Calculated properties

At the GGA-PBEsol level, Ag₃Ti₂ in C2/m, No. 12 shows a bulk modulus of 124 GPa.
At the SevenNet-l3i5 (machine-learned potential) level, Hg₂OS in Cm, No. 8 shows a bulk modulus of 67 GPa.
At the rigid-ion Morse (force field) level, ZrSi2O6 in P-31m shows a bulk modulus of 283 GPa.
According to PET-OMAD-S (machine-learned potential), Pd3Al in I4/mmm has a bulk modulus of 177 GPa.
According to SevenNet-l3i5+D3(BJ) (machine-learned potential), KNa2P in Fm-3m has a bulk modulus of 28 GPa.
At the HSE06 level, AuPtIrHf in Pmmm, No. 47 shows a bulk modulus of 239 GPa.
According to MACE-MPA-0 (machine-learned potential), Ba2YAuO6 in Fm-3m has a bulk modulus of 129 GPa.
At the WC level, ordered Mg₀.₂₅Zn₀.₇₅Se in P4̄3m, No. 215 shows a bulk modulus of 52 GPa.